With r2SCAN, we obtain for orthorhombic Sr3Ti3O8 (No. 51) an energy of formation of -3.30 eV per atom.